Computed values

Calculations on SiH2(ads) on Ru(10-11) with rev-vdW-DF2 (remark: some starts fell apart, so it may be short-lived) yield a shortest bond from adsorbate Si to surface Ru of 2.37 Å, a shortest bond from adsorbate H to surface Ru of 1.71 Å and a longest Si-H bond length within the adsorbate of 1.81 Å.
Calculations on adsorbed SiH3SiH2 on the Ru/Si-terminated (110) surface of CsCl-type RuSi with rev-vdW-DF2 (remark: a bond is so stretched that an adsorbate may be little more than its pieces; some starts fell apart, so it may be short-lived) yield a shortest bond from adsorbate Si to surface Ru of 2.41 Å, a shortest bond from adsorbate Si to surface Si of 2.93 Å, a shortest bond from adsorbate H to surface Ru of 1.73 Å and a longest Si-H bond length within the adsorbate of 1.73 Å.